Simulation summary

When Li2RaMgP2O8 [No. 147] is calculated with r2SCAN, the mh (∥ ab) is 3.5 m_e and the mh* along c is 4.1 m_e.
When HgP2 [No. 160] is calculated with r2SCAN+rVV10, the mh (∥ ab) is 0.44 m_e and the mh* along c is 3.5 m_e.
We ran r2SCAN+rVV10 on VS2Br2 [No. 2] and found that its m*h (7° off [10−1]) is 2.7 m_e, its m*h (9° off [1−11]) is 5.3 m_e and its m*h (29° off [111]) is 6.9 m_e.
When ZrGa2I6 [No. 148] is calculated with r2SCAN+rVV10, the mh (∥ ab) is 0.38 m_e and the mh* along c is 1.9 m_e.
We ran r2SCAN on NpLa3Sr2N6 [No. 12] and found that its hole effective mass along [10−1] is 3.5 m_e, its hole effective mass along [101] is 8.1 m_e and its hole effective mass along [010] is 19 m_e.
When TiAt2 [No. 164] is calculated with r2SCAN+rVV10, the mh (∥ ab) is 2.9 m_e and the mh* along c is 8.2 m_e.
We ran r2SCAN on GaSr3N3 [No. 62] and found that its hole effective mass along [010] is 0.71 m_e, its mh* along c is 7.2 m_e and its mh* (∥ a) is 7.8 m_e.
We ran r2SCAN+rVV10 on FrPaBr6 [R-3m] and found that its mh (∥ ab) is 2.3 m_e and its mh* along c is 1.9 m_e.
When NaYN4H8 [No. 9] is calculated with r2SCAN, the m* of holes at 16° from the normal to (100) is 4.3 m_e, the hole effective mass at 16 degrees from the crystallographic c direction is 9.9 m_e and the hole effective mass along [010] is 12 m_e.
When OsFe2Br8 [No. 12] is calculated with r2SCAN+U+rVV10, the hole effective mass mh* normal to the (001) plane is 2.8 m_e, the hole effective mass along [010] is 2.8 m_e and the mh* (∥ a) is 15 m_e.
We ran r2SCAN+U on CoNaH2BP2O9 [No. 14] and found that its hole effective mass along [010] is 14 m_e and its mh* along c is 17 m_e.
We ran r2SCAN on ordered Rb0.5Na0.5O2 [No. 2] and found that its m*h (12° off [10−1]) is 6.9 m_e and its m*h (11° off [111]) is 24 m_e.
We ran r2SCAN+rVV10 on AuKRbP [No. 11] and found that its m* of holes at 13° from the normal to (100) is 2.0 m_e, its hole effective mass along [010] is 2.6 m_e and its hole effective mass at 13 degrees from the crystallographic c direction is 3.7 m_e.
When Na2(NH3)3BC3N3 [Cmc21] is calculated with r2SCAN+rVV10, the mh* along c is 1.5 m_e, the mh* (∥ a) is 4.8 m_e and the hole effective mass along [010] is 20 m_e.
When Ge2OBr2 [C2/m] is calculated with r2SCAN+rVV10, the m*h (8° off [10−1]) is 0.29 m_e, the hole effective mass along [010] is 1.4 m_e and the m*h (25° off [101]) is 6.8 m_e.
When Na2Li3TlBr6 [C2/m] is calculated with r2SCAN+rVV10, the hole effective mass at 2 degrees from the crystallographic c direction is 0.43 m_e, the hole effective mass along [010] is 2.0 m_e and the m* of holes at 2° from the normal to (100) is 2.8 m_e.
When LiAg3Br4 [I-42m] is calculated with r2SCAN+rVV10, the mh (∥ ab) is 1.6 m_e and the mh* along c is 1.6 m_e.
We ran r2SCAN+rVV10 on CH6N6O [No. 14] and found that its hole effective mass along [010] is 4.8 m_e and its mh* along c is 7.5 m_e.
We ran r2SCAN on BaCa2P2O8 [No. 148] and found that its mh (∥ ab) is 7.4 m_e and its mh* along c is 4.8 m_e.
When Pa2BiPmO8 [No. 47] is calculated with r2SCAN, the hole effective mass along [010] is 0.52 m_e, the mh* (∥ a) is 1.2 m_e and the mh* along c is 2.0 m_e.
When HfAg2Tl2Te4 [No. 12] is calculated with r2SCAN+rVV10, the hole effective mass along [010] is 0.25 m_e, the mh* (∥ a) is 1.2 m_e and the hole effective mass mh* normal to the (001) plane is 4.6 m_e.
When SrTiV2O8 [C2/c] is calculated with r2SCAN, the hole effective mass along [010] is 1.8 m_e, the hole effective mass at 4 degrees from the crystallographic c direction is 4.1 m_e and the m* of holes at 4° from the normal to (100) is 24 m_e.
When Ca4S3Cl2 [No. 12] is calculated with r2SCAN+rVV10, the hole effective mass along [010] is 0.94 m_e, the mh* (∥ a) is 1.3 m_e and the hole effective mass mh* normal to the (001) plane is 33 m_e.
We ran r2SCAN on K2SiH2F4 [No. 12] and found that its hole effective mass along a* is 3.2 m_e, its mh* along c is 5.9 m_e and its hole effective mass along [010] is 15 m_e.
We ran r2SCAN+rVV10 on Y2SmRb3Se6 [No. 12] and found that its mh* (∥ a) is 0.54 m_e, its hole effective mass along [010] is 0.55 m_e and its hole effective mass mh* normal to the (001) plane is 3.4 m_e.
We ran r2SCAN on ZrCu2TeSeS [No. 12] and found that its hole effective mass along [010] is 0.12 m_e, its hole effective mass at 5 degrees from the crystallographic c direction is 0.59 m_e and its m* of holes at 5° from the normal to (100) is 3.1 m_e.
When C5H7NO3 [No. 43] is calculated with r2SCAN+rVV10, the mh* along c is 6.9 m_e and the hole effective mass along [010] is 16 m_e.
When magnesium selenide [No. 136] is calculated with r2SCAN+rVV10, the mh (∥ ab) is 1.2 m_e and the mh* along c is 2.2 m_e.
When C21H14N2O2 [No. 2] is calculated with r2SCAN+rVV10, the hole effective mass at 2° from the b axis is 2.2 m_e, the m*h (17° off [1−11]) is 6.3 m_e and the m*h (24° off [10−1]) is 13 m_e.
When cesium hexafluoroscandate [No. 128] is calculated with r2SCAN, the mh (∥ ab) is 7.2 m_e and the mh* along c is 48 m_e.
When Ga3Pb5F19 [No. 108] is calculated with r2SCAN, the mh* along c is 2.9 m_e.
We ran r2SCAN+rVV10 on Be2RbBr5 [No. 5] and found that its hole effective mass along [010] is 4.2 m_e, its m*h (23° off [101]) is 7.0 m_e and its hole effective mass along [10−1] is 8.6 m_e.